Computed values

We ran rVV10 on TaWS2Se2 (space group P3m1) ((0001) in-plane biaxial strain of +2%) and found that its volume is 21.4 Å³/atom.